Within OFR2, Rb2Cd2SSe2 (space group C2/m) (remark: doubtful) is found to have a reciprocal of the direction-averaged inverse hole effective mass of 0.738 m_e.

Ba2HgAsSb (space group P21/m) was studied in SCAN, where its reciprocal of the direction-averaged inverse hole effective mass equals 0.108 m_e.